DFT results

1. C at the asymmetric 61.9° grain boundary (1 -5 5)/(-7 -1 1) (Σ17) in fluorite CoSi2, lowest arrangement found, 3.96 solute atoms per nm²: r2SCAN meta-GGA (remark: a lower structure may exist) minimum C–Si separation 1.84 Å, mean Bader charge Q$_B$ per C impurity atom -1.55 e, average Voronoi volume per C solute atom 9.5 Å³
2. C interstitial at a (131) twin boundary in C54-phase TiSi$_2$, 2.74 solutes/nm², a < b < c setting: r2SCAN meta-GGA minimum C–Si separation 1.85 Å, minimum C–Ti separation 2.06 Å, QTAIM (Bader) atomic charge of the C solute -2.73 e, expansion normal to the boundary relative to the clean boundary 0.24 Å
3. TiSi [Pnma], C trapped at a vacancy of Ti, C next to 2 Si and 3 Ti: r2SCAN meta-GGA d$_{min}$(C-Si) 1.88 Å, d$_{min}$(C-Ti) 2.00 Å, shortest distance from C to the ideal lattice position of a remaining Ti atom 1.82 Å, d(C–nearest vacant Ti site) 2.5 Å